DFT results

r2SCAN meta-GGA gives Hf3TiCu2 (space group P4mm) a resistivity–mean free path product along the worst axis of 33.6 ×10⁻¹⁶ Ω m².

r2SCAN meta-GGA predicts that the barium scandium fluoride BaScF5 (space group Immm) has an E_form of -4.19 eV per atom.

HSE06 hybrid DFT gives quaternary Heusler MnFeCoGe a theoretical energy gap for one spin direction of 0.43 eV.

r2SCAN meta-GGA gives intermetallic Sc4TiPt5 (space group P4/mmm) a 3d orbital population per Sc atom (occupied states) of 1.8, a band center ε_3d − EF of occupied Sc states of -3.08 eV, a 3d orbital population per Ti atom (occupied states) of 2.8, a band center ε_3d − EF of occupied Ti states of -2.83 eV, a 5d orbital population per Pt atom (occupied states) of 9.0 and a band center ε_5d − EF of occupied Pt states of -3.94 eV.

r2SCAN + SOC gives PtBr2Cl2 (space group Cmmm) an energy separation of the spin-split valence bands of 0.00 meV, a valence-band spin-splitting coefficient α of 0.00 eV Å, a conduction-electron spin splitting of 0.00 meV and a conduction-band spin-splitting coefficient α of 0.00 eV Å.

r2SCAN+U predicts that the rubidium lead neptunium iodide RbPb2NpI8 (space group P2/m) has an average volume of rubidium atoms by Bader partitioning of 29.4 Å3, an average volume of lead atoms by Bader partitioning of 28.4 Å3, an average volume of neptunium atoms by Bader partitioning of 24.0 Å3 and an average volume of iodine atoms by Bader partitioning of 55.2 Å3.

r2SCAN meta-GGA predicts that the barium gadolinium palladium oxide BaGd2PdO5 (space group P4/mbm) has a VB1–VB2 splitting in the spin channel of the VBM of 0.00 eV.

r2SCAN meta-GGA predicts that the lithium calcium osmium oxide Li2CaOsO6 (space group P21/c) has an average Bader charge of Li of 0.91 e, an average Bader charge of Ca of 1.63 e, an average Bader charge of Os of 3.01 e and an average Bader charge of O of -1.08 e.

r2SCAN shifted to the HSE06 gap gives AgBi2S3F (space group P21/m) a refractive index n at 51° from [100] (λ = 589 nm) of 3.30, a real part of the refractive index for E ∥ b at 589 nm of 3.76 and a RI at 589 nm (35° from the c axis) of 3.99.

HSE06 hybrid DFT gives the silver nickel palladium oxide AgNiPd2O6 (space group C2/m) a theoretical bandgap of 1.41 eV.

r2SCAN meta-GGA gives the bismuth magnesium vanadium oxide BiMg2VO6 (space group Pnma) a shear modulus G of 43.0 GPa, an E-modulus of 111 GPa, a lateral contraction ratio ν of 0.29, a ρ of 5.09 g cm⁻³, a bulk modulus of elasticity of 83.0 GPa and a universal elastic anisotropy index of 0.90. In experiments on BiMg2VO6 (Cmcm), the density is 5.093 g/cm³ (single crystal, calculated from X-ray cell, single-crystal X-ray diffraction).

r2SCAN meta-GGA gives IrPtCu2 (space group R-3m) an average volume of iridium atoms by Bader partitioning of 15.9 Å3, an average volume of platinum atoms by Bader partitioning of 16.2 Å3 and an average volume of copper atoms by Bader partitioning of 10.7 Å3.

HSE06 hybrid DFT predicts that C9H20Cl2N2O5Pt (space group P-1) has a theoretical bandgap of 4.10 eV.

r2SCAN meta-GGA gives intermetallic Rh2CuAl (space group Fm-3m) an average volume per atom of 13.0 Å³/atom.

r2SCAN meta-GGA predicts that the vanadium nickel germanide VNiGe (space group P63/mmc) has a mean local plus induced spin moment per V atom of 2 μB.

r2SCAN meta-GGA predicts that the copper silicide Cu2Si (space group Immm) has a DOS(EF) of 0.26 per eV per atom.